First-principles data

[HSE06-D3(BJ)//r2SCAN+rVV10] α-cristobalite SiO2(101) with 4.9 single silanols per nm², etch step (*O)3SiF + HF(g) → (*O)2SiF2 + *OH (HF breaking the Si-O back bond; biaxially strained by -4%), 1.50 nm² cell (remark: r2SCAN+rVV10 missed its lab check on barriers): reaction barrier measured from the adsorbed initial state = 1.73 eV, ETS (relative to separated reactants) = 1.09 eV, reverse barrier = 0.79 eV
[r2SCAN+rVV10] hydrogenated amorphous silicon, with 10% H (modelled as H12Si108), reaction Si-Si + HBr → Si-Br + H-Si of one molecule with one Si-Si bond, at one 2.43 Å bond picked for a low transition state, with the attacked Si bonded to 4 Si, and the leaving Si to 4 Si at angles of 94°, 104° and 126° to the bond (remark: barely checked against measurements; a learned potential made the glass; probably about 0.2 eV too low, to judge by coupled cluster on molecules): activation energy Ea from the lowest-energy pre-reaction state at the bond = 0.36 eV